At the r²SCAN level, AsDyOZn [P4/nmm] shows a ρ of 7.75 g cm⁻³ and an energy above the lowest-energy combination of other phases of -36 meV atom⁻¹.
At the r²SCAN level, Ca2MnTiO6 [P21/c] shows a V/N of 10.7 Å³/atom.